Calculated properties

Formula; Symmetry; System; Theory; Remark; Result
L12 TaRh₃; -; substitutional Ru on the Ta site, on 1 of 8 sublattice sites; DFT-HSE06; -; substitution energy E_sub 4.39 eV
Ag₂In₄BiSbTe₄; C222, No. 21; -; BEEF-vdW; -; "Hill-averaged shear modulus GH 12.75 GPa; E_Hill 33.67 GPa; ω_max(Γ) of the simulation cell 159.9 cm⁻¹; νH 0.320; longitudinal sound speed in the polycrystalline material 2.929 km/s; vt (polycrystal) 1.506 km/s"
AgInBi; Immm, No. 71; (100) face, thickness t = 6.2 Å; DFT-r2SCAN; -; "average nearest-neighbor distance 2.864 Å; extent of the slab's atomic coordinates along the surface normal 5.069 Å; closest atom–atom distance 2.639 Å"
HfTi₂SiC₄; P3m1, No. 156; -; HISS; -; "calculated maximum bandgap in the neighbourhood of the Fermi energy 1.713 eV; calculated energy gap between occupied and unoccupied states 1.713 eV"
TiTe₅; Cmcm, No. 63; two-dimensional crystal, 1L nanosheet; rVV10; -; work function Φ 4.63 eV
PdAu₆Cu; P4/mmm, No. 123; neutral Au vacancy (next to 8 Au and 4 Cu), 32 atoms per supercell; DFT-PBEsol; -; density of electronic states g(E) within roughly 0.4 eV on either side of the Fermi level 0.321 states/eV per atom
BaReF₆; R-3m, No. 166; (11-20) face, thickness t = 11.2 Å; SevenNet-0 (machine-learned potential); -; surface energy σ 0.13 J m-2
La6IrO12; R-3; neutral O vacancy (next to 1 Ir), 38-atom cell, from the pure elements; DFT-r2SCAN; -; ΔEf 3.11 eV
VPt₄Pd₂; C2/m, No. 12; -; DFT-HSE06; doubtful: it includes the strain energy of another functional's geometry; ΔHf -0.30 eV per atom
InGa3P2Sb2; P-4m2; Si substituting for Ga (next to 4 Sb), 1 in 12; DFT-PBEsol; doubtful; substitution energy E_sub 1.03 eV
Ti₆CSb₂; Fm-3m, No. 225; (111) face, thickness t = 19.1 Å; DFT-HSE06; -; density of electronic states g(E) within roughly 0.2 eV on either side of the Fermi level 0.612 states/eV per atom
RbTlZn₂Sb₂; P-3m1, No. 164; (11-20) face, thickness t = 4.5 Å; DFT-HSE06; -; ionization potential 4.33 eV
TiTa₄Mo₅; P4/mmm, No. 123; (110) face, thickness t = 6.8 Å; DFT-r2SCAN; doubtful; density of electronic states g(E) within roughly 0.2 eV on either side of the Fermi level 0.929 states/eV per atom
Sr2P; R-3m; (11-20) surface, 8.8 Å film; DFT-HSE06; -; CBM depth below vacuum 2.42 eV
Ca₂LaN₂; R-3m, No. 166; (11-20) face, thickness t = 3.7 Å; DFT-HSE06; -; density of electronic states g(E) within roughly 0.2 eV on either side of the Fermi level 0.192 states/eV per atom
RhSn4; I41/acd; (001) surface, 5.8 Å film; vdW-DF3-opt2; -; work function Φ 4.41 eV